Simulation summary

Within DD-r2SCAN + one-dimensional multiphonon theory with HSE06 coupling, the O–vacancy complex (O_C–v_Si) in 4H-silicon carbide (P63mc) (on the hexagonal site of C and the quasi-cubic site of Si, net spin 2 μB at charge 0 and 1 μB at charge -1) (remark: from an extrapolated curve; other routes probably dominate; such values missed their lab check badly, and real capture can be far faster) is found to have a direct multiphonon-emission cross section for conduction-band electron capture at room temperature, q = 0 of 4.1e-21 cm². The reaction Mo(CO)6 → Mo(CO)5* + CO at a full inhibitor layer of butylamine (bound by BuNH2 + OH* → C4H10N* + H2O; 3.6 per nm²), less one molecule per cell, on a-Al2O3 (7.2 OH/nm²) (1.11 nm² cell) was studied in HSE06-D3(BJ)//r2SCAN+rVV10 (remark: not checked against measurements; one patch of a glass that a learned potential made; the slab has a lower form), where its energy of the adsorbed products relative to the separated reactants equals 0.37 eV. Within PBE0-D3(BJ)//ωB97X-D3(BJ) (ωB97X-V for some structures), the gas-phase reaction MoO2Br2 + Si(NH2)4 → MoO(OSi(NH2)3)(NH2)Br2 (second reactant: a molecular model of an amino group; surface modeled: silicon nitride) (remark: not checked against measurements; the new group bends back onto the metal, which a surface may not allow) is found to have an enthalpy change of the reaction at 298 K of -66.4 kJ mol⁻¹. Within CCSD(T) with measured sublimation enthalpies, the reaction Rh(CH2CHCHCH2)Cp(g) + 25/2 H2(g) → Rh(s) + 9 CH4(g) is found to have a 298 K reaction enthalpy of -9.66 eV.